Simulation summary

Task: estimate the DFT (PBEsol) result for neutral Ga_Mo in A15 GaMo₃ (32-atom supercell).
Answer: mean outward shift of the defect site's first shell of neighbours 0.009 Å and largest shift of a host atom 0.031 Å

Q: What does DFT (PBE) give for neutral v_N (site 2 of 4) in InAlSc₄N₆ (Cmmm) (24-atom supercell)?
A: The mean outward shift of the defect site's first shell of neighbours is 0.029 Å and the largest shift of a host atom is 0.281 Å.

Task: estimate the DFT (PBEsol) result for a neutral Ga-on-Al antisite in GaAlO3 (R-3) (40-atom cell).
Answer: mean outward shift of the defect site's first shell of neighbours 0.054 Å and largest shift of a host atom 0.068 Å

Task: estimate the rev-vdW-DF2 result for neutral Sc_Sb in ScGe₂SbTe₅ (P3m1) (36-atom supercell).
Answer: mean outward shift of the defect site's first shell of neighbours -0.144 Å and largest shift of a host atom 0.267 Å

Task: estimate the PBE+D3(BJ) result for a neutral S-on-Se antisite in Ga4TeSeS2 (R3m) (32-atom cell).
Answer: mean outward shift of the defect site's first shell of neighbours -0.035 Å and largest shift of a host atom 0.035 Å

Task: estimate the DFT (PBEsol) result for a neutral Zr vacancy in monoclinic ZrO2 (P21/c) (24-atom cell).
Answer: mean outward shift of the defect site's first shell of neighbours 0.219 Å and largest shift of a host atom 0.751 Å

Task: estimate the DFT (PBE) result for neutral Ge_Te in alpha-GeTe (R3m) (32-atom supercell).
Answer: mean outward shift of the defect site's first shell of neighbours -0.251 Å and largest shift of a host atom 0.264 Å

Task: estimate the r2SCAN meta-GGA result for neutral v_Ir in L12 Ir₃Ta (32-atom supercell).
Answer: mean outward shift of the defect site's first shell of neighbours -0.025 Å and largest shift of a host atom 0.069 Å

Q: What does DFT (PBEsol) give for neutral v_N (site 2 of 2) in β-Si₃N₄ (28-atom supercell)?
A: The mean outward shift of the defect site's first shell of neighbours is -0.102 Å and the largest shift of a host atom is 0.201 Å.

Q: What does DFT (PBE) give for neutral v_C in Ge₃C (R3m) (28-atom supercell)?
A: The mean outward shift of the defect site's first shell of neighbours is -0.218 Å and the largest shift of a host atom is 1.533 Å.

Q: What does DFT (PBEsol) give for neutral Be_Se in zinc-blende BeSe (54-atom supercell)?
A: The mean outward shift of the defect site's first shell of neighbours is 0.048 Å and the largest shift of a host atom is 0.048 Å.

Q: What does DFT (PBEsol) give for neutral v_C (site 3 of 3) in Ti₂Hf₂C₃N (R3m) (32-atom supercell)?
A: The mean outward shift of the defect site's first shell of neighbours is 0.070 Å and the largest shift of a host atom is 0.082 Å.

Task: estimate the r2SCAN meta-GGA result for neutral C_Ge in GeC₇ (P4̄3m) (64-atom supercell).
Answer: mean outward shift of the defect site's first shell of neighbours -0.229 Å and largest shift of a host atom 0.229 Å

Q: What does r2SCAN meta-GGA give for neutral v_Ta in SnTaS₂ (P6₃/mmc) (32-atom supercell)?
A: The mean outward shift of the defect site's first shell of neighbours is -0.004 Å and the largest shift of a host atom is 0.118 Å.

Task: estimate the PBE+D3(BJ) result for neutral v_Te in trigonal Te (P3₁21) (27-atom supercell).
Answer: mean outward shift of the defect site's first shell of neighbours -0.215 Å and largest shift of a host atom 0.226 Å

Task: estimate the DFT (PBE) result for a neutral Al vacancy in CuAu-ordered AlGaAs2 (P-4m2) (32-atom cell).
Answer: mean outward shift of the defect site's first shell of neighbours -0.157 Å and largest shift of a host atom 0.157 Å